First-principles data

1. single Mo adatom on Al(111) with 0.25 ML Ga substituted into the top layer: transition-state theory on r²SCAN+rVV10 (remark: not checked against measurements; the adatom is metastable, as it's lower once it enters or rearranges the surface; functionals disagree on its spin; the added element's arrangement is assumed; the prefactor is assumed, and may be tenfold off; only a scale, as the barrier is under 3 kT) site-exchange rate per path with a top-layer atom, 25 °C 2.8e+11 s⁻¹, site-exchange rate per path with a top-layer atom, 100 °C 4.8e+11 s⁻¹, site-exchange rate per path with a top-layer atom, 250 °C 9e+11 s⁻¹, site-exchange rate per path with a top-layer atom, 400 °C 1.3e+12 s⁻¹
2. single Si atom adsorbed on Ir(110): transition-state theory on RPBE with PBEsol's prefactor (remark: the same calculation in r2SCAN+rVV10 missed its lab check on barriers; the prefactor is assumed, and may be tenfold off) site-exchange rate per path with a top-layer atom, 25 °C 0.00058 s⁻¹, site-exchange rate per path with a top-layer atom, 100 °C 0.81 s⁻¹, site-exchange rate per path with a top-layer atom, 250 °C 3100 s⁻¹, site-exchange rate per path with a top-layer atom, 400 °C 300000 s⁻¹
3. single Ir atom adsorbed on Au(111) at a biaxial strain of −3%: transition-state theory on r²SCAN+rVV10 (remark: not checked against measurements; functionals disagree on its spin; the prefactor is assumed, and may be tenfold off) site-exchange rate per path with a top-layer atom, 25 °C 130 s⁻¹, site-exchange rate per path with a top-layer atom, 100 °C 15000 s⁻¹, site-exchange rate per path with a top-layer atom, 250 °C 3.7e+06 s⁻¹, site-exchange rate per path with a top-layer atom, 400 °C 7.6e+07 s⁻¹
4. single Al atom adsorbed on Cu(110) at a biaxial strain of −3%: transition-state theory on RPBE with r²SCAN+rVV10's prefactor (remark: not checked against measurements; the adatom is metastable, as it's lower once it enters or rearranges the surface; the prefactor is assumed, and may be tenfold off) site-exchange rate per path with a top-layer atom, 25 °C 1.5e+11 s⁻¹, site-exchange rate per path with a top-layer atom, 100 °C 3.3e+11 s⁻¹